Simulation summary

1. nickel hafnium silicide (Ni<sub>2</sub>HfSi) in P6<sub>3</sub>/mmc, (0001) surface: the study of a molecule's splitting in DFT (r²SCAN, on a path from the gas that only a learned potential relaxed) (remark: on the Hf side of (0001)) dissociative adsorption barrier of gas-phase H<sub>2</sub>S (r2SCAN) 0.00 eV
2. Hf-Pd compound HfPd<sub>8</sub> in I4/mmm, (110) surface: DFT-r2SCAN (remark: on (110), with the saddle 0.77 eV below the gas) dissociative adsorption barrier of gas-phase H<sub>2</sub>S (r2SCAN) 0.00 eV